Q: What does DFT (PBEsol) give for the (1 1 1) surface plane of Br6 Cs2 Mn1 (Fm-3m) (12.2 Å thick layer)?
A: The E_vac − E_CBM is 5.07 eV.

Task: estimate the HSE06 hybrid DFT result for B1 C4 Cs1 N4 (C2/c).
Answer: calculated max. energy gap near E_F 8.158 eV and calculated E_LUMO − E_HOMO 8.158 eV

Q: What does r2SCAN meta-GGA give for a neutral oxygen vacancy in Ni1 O6 Sr1 Te1 (P312) (27-atom supercell, referenced to the pure elements)?
A: The ΔE_f is 2.25 eV.

Task: estimate the DFT-LDA result for the (1 0 0) surface plane of Ag2 As1 Sb1 Sr1 (P4/nmm) (11.5 Å thick layer) (remark: doubtful: it includes the strain energy of another functional's geometry).
Answer: surface energy per unit area 0.78 J/m^2

Q: What does r2SCAN meta-GGA give for a sheet of InNbO3?
A: The ionization potential is 5.88 eV.

Task: estimate the HSE06 hybrid DFT result for Co2 Mo1 Ni1 (I-4m2).
Answer: density of states N(E) averaged over approximately E_F ± 0.2 eV 0.437 states/eV per atom, spin polarization around the Fermi energy 30.93 % and largest atomic spin magnetic moment 2.015 μB

Task: estimate the r2SCAN meta-GGA result for a substitutional cobalt impurity at the nickel site in Cd1 Ni4 Sc1 (F-43m) (sublattice concentration 1/16).
Answer: density of states N(E) averaged over approximately E_F ± 0.4 eV 0.735 states/eV per atom, spin polarization around the Fermi energy -22.52 % and cell spin magnetic moment 3.587 μB

Task: estimate the DFT (PBEsol) result for neutral antisite nickel on the iron sublattice in Fe2 Hf3 Ni1 (P4/mmm) (24-atom supercell, referenced to the pure elements).
Answer: ΔE_f -0.13 eV

Q: What does HSE06 hybrid DFT give for the (11-20) surface plane of Ag1 Cl3 Mg1 (R-3) (13.0 Å thick layer)?
A: The calculated VBM–CBM gap is 4.37 eV.

Task: estimate the r2SCAN meta-GGA result for a film, in (101) orientation, of Cu2 Pd3 V1 (~13 Å slab cut parallel to {301} of the tetragonal parent structure, with Zn occupying the outermost Cu sites).
Answer: density of states N(E) averaged over approximately E_F ± 0.2 eV 0.648 states/eV per atom

Task: estimate the HSE06 hybrid DFT result for a neutral C interstitial in Ca6Ag16N (Im-3m) (46-atom cell, from the pure elements) (remark: doubtful: it includes the strain energy of another functional's geometry).
Answer: ΔE_f 1.29 eV

Q: What does r2SCAN meta-GGA give for a neutral interstitial hydrogen atom in Hf2 Mg1 O5 (Cmc2_1) (simulation box of 32 atoms)?
A: The calculated max. energy gap near E_F is 3.626 eV and the calculated E_LUMO − E_HOMO is 0.682 eV.

Q: What does PET-OMat-S (machine-learned potential) give for Al4 B4 Cr1 Mn3 (Cm)?
A: The compression modulus is 156 GPa.

Q: What does HSE06 hybrid DFT give for full-Heusler HfNi2Sn?
A: The density of states N(E) averaged over approximately E_F ± 0.4 eV is 0.317 states/eV per atom.

Q: What does r2SCAN+SOC give for a substitutional lithium impurity at the zinc site (14-fold site) in Cu2 Nb1 Zn3 (P4/mmm) (sublattice concentration 1/12)?
A: The density of states N(E) averaged over approximately E_F ± 0.4 eV is 0.341 states/eV per atom.

Q: What does HISS give for neutral antisite scandium on the magnesium sublattice in Mg1 Pt1 Sc1 (Pnma) (simulation box of 24 atoms)?
A: The density of states N(E) averaged over approximately E_F ± 0.4 eV is 0.486 states/eV per atom.

Q: What does MACE-MPA-0 (machine-learned potential) give for a substitutional iron impurity at the zinc site (site 2 of 3) in Hg1 Se2 Te2 Zn3 (R3m) (sublattice concentration 1/12)?
A: The ΔE_sub is 1.51 eV.

Q: What does HSE06 hybrid DFT give for TiVO3 (R-3)?
A: The calculated max. energy gap near E_F is 1.770 eV, the calculated E_LUMO − E_HOMO is 1.770 eV and the largest atomic spin magnetic moment is 2.247 μB.

Q: What does r2SCAN meta-GGA give for the (100) surface of Sr2SbBr (I41/amd) (9.7 Å film)?
A: The ionization potential is 3.57 eV.

Q: What does HSE06 hybrid DFT give for a substitutional strontium impurity at the barium site (7-fold site) in Ba3 Ga1 Zn3 (P-1) (sublattice concentration 1/12) (remark: doubtful: it relaxed to a cell whose proportions differ from the given one's by over 8%)?
A: The density of states N(E) averaged over approximately E_F ± 0.4 eV is 0.693 states/eV per atom.

Task: estimate the MACE-MPA-0 (machine-learned potential) result for Sb1 Sc1 V1 (Pnma).
Answer: lowest q = 0 optical phonon frequency ν_opt (minus sign if imaginary) 70.39 cm⁻¹

Q: What does DFT-LDA give for Sc3NiZn2 (Cmmm)?
A: The density of states N(E) averaged over approximately E_F ± 0.2 eV is 0.738 states/eV per atom.

Task: estimate the DFT-LDA result for Ga2 Sc1 Zn2 (I4/mmm).
Answer: density of states N(E) averaged over approximately E_F ± 0.2 eV 0.234 states/eV per atom

Q: What does DFT (PBEsol) give for Ag substituting for Ge in Ge2N2O (Cm) (1 in 12) (remark: doubtful: it relaxed to a cell whose proportions differ from the given one's by over 8%)?
A: The cell spin magnetic moment is 1 μB and the largest atomic spin magnetic moment is 0.292 μB.